Computed values

rock-salt KF, -1.5% biaxial strain in the (001) plane by DFT (PBEsol) -> strain energy 2.839 meV per atom, average of the two in-plane principal stresses (tension taken as positive) -1.355 GPa
marcasite-type RuAs₂, -0.75% biaxial strain in the (100) plane by HSE06@PBE (remark: doubtful: the step to a band edge, which was taken from another method's bands, may not hold here) -> calculated band gap 1.0 eV; vs measured: unstrained RuAs2 (Pnnm): optical gap = 0.8 eV (300 K, direct, approximate)
SrHgO₂ (R-3m, #166), +1.5% biaxial strain in the (0001) plane by DFT (PBEsol) -> B0 57 GPa
body-centered cubic K by DFT (PBE) -> DOS near EF (about ±0.2 eV) 0.654 states/eV per atom, average electron speed at the Fermi level 9.066 10⁵ m/s, unscreened plasma energy averaged over polarisation directions 4.639 eV, mean ρ0 × λ over crystal directions 20.34 10⁻¹⁶ Ω m²; vs measured: plasma energy = 3.9 eV